Simulation summary

* the aqueous conversion of [Ba(C2O4)(H2O)8] (capped square antiprismatic, singlet, ligand bound by 1 carboxyl O) to [Ba(C2O4)(H2O)5] (capped trigonal prismatic, singlet, ligand bound by 2 carboxyl O), balanced by liquid water; ligand, in any protonation state: oxalate: ωB97M-V/SMD//B3LYP-D4 with 12 explicit outer waters and a learned potential's vibrations (remark: not checked against measurements; unsure by about 10 kJ/mol) ΔG° at 25 °C 34.0 kJ mol⁻¹